DFT results

monoclinic hafnia (P2$_1$/c, #14), Zr$_{\mathrm{Hf}}$-Cu$_{\mathrm{i}}$, charge 0, spin 1/2, about C1 symmetry, nucleus: O with 1 Cu at 1.95 Å and 3 Hf at 2.11 to 2.17 Å, 4.03 Å from the atom with the most spin by DD-PBE0 on HSE06 geometries (remark: this charge is never the stable one) -> ¹⁷O Fermi contact term -24.3 MHz, ¹⁷O dipolar hyperfine coupling T (A∥ = a$_{iso}$ + 2T) -9.38 MHz, ¹⁷O C$_Q$ -2.00 MHz, Voronoi atomic spin population ρ 0.057 electrons
monoclinic ZrO2 (P21/c), Al on Zr's site next to a vacancy of O, charge 0, spin 1/2, on the O site with 3 Zr at a mean 2.09 Å, about C1 symmetry, nucleus: O with 3 Zr at 2.05 to 2.15 Å, 4.55 Å from the atom with the most spin by hybrid DFT (HSE06) -> ¹⁷O Fermi contact term -6.06 MHz, ¹⁷O dipolar hyperfine coupling T (A∥ = a$_{iso}$ + 2T) -3.51 MHz, ¹⁷O C$_Q$ 1.90 MHz, electric field gradient asymmetry parameter 0.23, Voronoi atomic spin population ρ 0.048 electrons, PAW-sphere s spin population of the atom 0.001 electrons
theta-Al2O3 (C2/m), Ga on Al's site next to Si on Al's site, charge 0, spin 1/2, on the Al site with 4 O at a mean 1.77 Å and the Al site with 4 O at a mean 1.77 Å, about C1 symmetry, nucleus: O with 1 Ga at 1.90 Å and 3 Al at 1.91 to 1.94 Å, 3.37 Å from the atom with the most spin by PBEsol on HSE06 geometries (remark: this charge is never the stable one) -> ¹⁷O Fermi contact term -86.5 MHz, ¹⁷O dipolar hyperfine coupling T (A∥ = a$_{iso}$ + 2T) -8.25 MHz, ¹⁷O C$_Q$ -1.87 MHz, Voronoi atomic spin population ρ 0.061 electrons
HfZrO4 (Pc), C on O's site next to Sr on Hf's site, polar orthorhombic phase, Hf and Zr in alternate (001) planes, charge -1, spin 1/2, on the O site with 2 Hf and 1 Zr at a mean 2.11 Å, about C1 symmetry, nucleus: O with 2 Hf at 2.16 to 2.46 Å and 2 Zr at 2.18 to 2.19 Å, 2.65 Å from the atom with the most spin by DD-PBE0 on HSE06 geometries -> ¹⁷O Fermi contact term -14.1 MHz, ¹⁷O dipolar hyperfine coupling T (A∥ = a$_{iso}$ + 2T) -4.43 MHz, ¹⁷O C$_Q$ 1.19 MHz, Voronoi atomic spin population ρ 0.030 electrons
monoclinic gallium(III) oxide, Ca$_{\mathrm{Ga}}$-Si$_{\mathrm{Ga}}$, charge +1, spin 1/2, on the Ga site with 4 O at a mean 1.84 Å and the Ga site with 6 O at a mean 2.00 Å, about C1 symmetry, nucleus: O with 3 Ga at 1.84 to 1.96 Å, 2.84 Å from the atom with the most spin by DD-PBE0 on HSE06 geometries -> ¹⁷O Fermi contact term -9.31 MHz, ¹⁷O dipolar hyperfine coupling T (A∥ = a$_{iso}$ + 2T) -7.45 MHz, ¹⁷O C$_Q$ 4.56 MHz, Voronoi atomic spin population ρ 0.040 electrons
low quartz (silica), Hf$_{\mathrm{Si}}$-S$_{\mathrm{O}}$, charge +3, spin 1/2, about C1 symmetry, nucleus: O with 2 Si at 1.59 to 1.64 Å, 3.89 Å from the atom with the most spin by hybrid DFT (HSE06) -> ¹⁷O Fermi contact term -3.16 MHz, ¹⁷O dipolar hyperfine coupling T (A∥ = a$_{iso}$ + 2T) -0.71 MHz, ¹⁷O C$_Q$ -5.70 MHz, electric field gradient asymmetry parameter 0.21, Voronoi atomic spin population ρ 0.003 electrons, integrated p spin density inside the atomic PAW sphere 0.003 electrons